{"formula": "α-germanium monoselenide", "sg": "Pnma", "case": "Ba replacing Ge", "xc": "DFT-HSE06", "nearest-neighbour Ba–Se distance, charge state 0 [Å]": 3.11, "Ba off-site displacement, q = 0 [Å]": 0.57}